Simulation summary

crystal, space group, theory, result
MgBeSi2P4, I-4, "PBEsol, with HSE06's band energies", "acoustic phonons' share of the electrons' resistance, to the nearest 5% 20 %; momentum relaxation time of electrons 150 fs; electron mobility from full matrix elements, along the best axis 860 cm²/(V s); size of the Seebeck coefficient with 10¹⁸ electrons per cm³, by that model 320 μV/K; electrons' density-of-states mass on HSE06's bands 0.39 mₑ; electron mobility in the basal plane, where the crystal is tetragonal, trigonal or hexagonal 860 cm²/(V s)"
BeCdP4Sn2, "I-4, no. 82", r²SCAN, lattice thermal conductivity along a at 300 K by the Boltzmann equation in r2SCAN 18.55 W/(m K); lattice thermal conductivity along b at 300 K by the Boltzmann equation in r2SCAN 18.55 W/(m K); lattice thermal conductivity along c at 300 K by the Boltzmann equation in r2SCAN 17.15 W/(m K); free path beyond which half of the heat is carried at 300 K by the Boltzmann equation in r2SCAN 383.0 nm; mean lattice thermal conductivity with one isotope of each element at 300 K by the Boltzmann equation in r2SCAN 19.44 W/(m K); share of the heat-carrying phonons' scattering that is by four-phonon collisions at 300 K by the Boltzmann equation in r2SCAN 8.0 %